Calculated properties

[B3LYP] Sc5Al2InN8 [Cmm2] (remark: doubtful: it includes the strain energy of another functional's geometry): mixing energy relative to Sc5Al3N8 and Sc5In3N8 in the Cmm2 structure = 35.39 meV/atom